## ZrTi2In5 (I4/mmm), neutral Ti vacancy, 32-atom cell
HSE06 results
D(E) averaged from about 0.4 eV below to about 0.4 eV above EF: 0.394 states/eV per atom

## ZrSnS₂Se₂, Al_Sn defect in a sheet, biaxial strain ε∥ = -0.5%, Al doping level 16.7%
PBEsol results
D(E) averaged from about 0.4 eV below to about 0.4 eV above EF: 0.231 states/eV per atom

## Zr3Cu4Ge2 (P31m)
LAK results
D(E) averaged from about 0.4 eV below to about 0.4 eV above EF: 0.345 states/eV per atom

## monoclinic TiNi₂Te₃ (#11), neutral Ti_Ni defect (8-fold site), 24 atoms/cell
HSE06 results
D(E) averaged from about 0.4 eV below to about 0.4 eV above EF: 0.345 states/eV per atom

## trigonal GdH₃, neutral Liᵢ defect, 24 atoms/cell
SOGGA results
D(E) averaged from about 0.4 eV below to about 0.4 eV above EF: 0.251 states/eV per atom
total spin magnetic moment of the cell: 41.88 μB
maximum local spin moment: 6.785 μB

## triclinic Pd₂Au₈InSn (#2)
PBEsol results
D(E) averaged from about 0.4 eV below to about 0.4 eV above EF: 0.320 states/eV per atom
enthalpy of mixing ΔH_mix from the C2/m end members PdAu₄In and PdAu₄Sn: -0.979 meV atom⁻¹

## Ca2CuN2 (I4/mmm), neutral Cu interstitial, 25-atom cell
r2SCAN results
D(E) averaged from about 0.4 eV below to about 0.4 eV above EF: 0.549 states/eV per atom

## rhombohedral Ni₅O₈ (#166), S_O defect (3-fold site), substitution level 1/16
r2SCAN results
D(E) averaged from about 0.4 eV below to about 0.4 eV above EF: 0.351 states/eV per atom
spin polarization near EF: 7.59 %
total spin magnetic moment of the cell: 7.541 μB
maximum local spin moment: 1.685 μB

## Au5Ag4Zn4 (P-1), neutral Au-on-Ag antisite, 26-atom cell
r2SCAN+SOC results
remark: doubtful
D(E) averaged from about 0.4 eV below to about 0.4 eV above EF: 0.298 states/eV per atom

## TiNi6Ge (P4/mmm), Fe substituting for Ni (next to 8 Ni and 4 Ti), 1 in 24
PBEsol results
D(E) averaged from about 0.4 eV below to about 0.4 eV above EF: 0.648 states/eV per atom
spin polarization near EF: -13.75 %
total spin magnetic moment of the cell: 2.05 μB
maximum local spin moment: 1.461 μB

## monoclinic Nb₈Fe₂PdSb₄ (#5), Ti_Nb defect, substitution level 1/16
PBEsol results
D(E) averaged from about 0.4 eV below to about 0.4 eV above EF: 0.792 states/eV per atom

## tetragonal HfW₃N₂ (#99), neutral V_W defect (site 2 of 3), 24 atoms/cell
optPBE-vdW results
D(E) averaged from about 0.4 eV below to about 0.4 eV above EF: 0.449 states/eV per atom

## orthorhombic Mg₂NiS₃O (#38)
PBEsol+U results
D(E) averaged from about 0.4 eV below to about 0.4 eV above EF: 0.290 states/eV per atom

## CoCuIn3 (P3m1), Al substituting for In (next to 3 Co and 3 Cu), 1 in 18
r2SCAN+rVV10 results
D(E) averaged from about 0.4 eV below to about 0.4 eV above EF: 0.391 states/eV per atom

## tetragonal Mg₆VCrO₈ (#123)
PBEsol results
D(E) averaged from about 0.4 eV below to about 0.4 eV above EF: 0.096 states/eV per atom
spin polarization near EF: 43.57 %
maximum local spin moment: 3.237 μB

## In7Al (Fm-3m)
WC results
remark: doubtful
D(E) averaged from about 0.4 eV below to about 0.4 eV above EF: 0.576 states/eV per atom